DFT results

Formula  Space group  System  Theory  Calculated Eg [eV]
LaSH  P-6m2  -  rSCAN  2.42
Ba2CuNiGe6  Amm2  at 8 GPa  DFT (LDA)  0.00
CoGa2  P4/mmm  -2% biaxial strain in the (110) plane  r²SCAN+rVV10  0.00
Rb2PbF2Cl2  I4/mmm  on the lattice of Cs2PbF2Cl2  AM05  3.54